Computed values

| Formula | Symmetry | Theory | Remark | K₂AuP–K₂AgP mixing energy (Cmcm endmembers as reference) [meV per atom] |
|---|---|---|---|---|
| K₄AgAuP₂ | #12 | AM05 | doubtful: it includes the strain energy of another functional's geometry | -2.416 |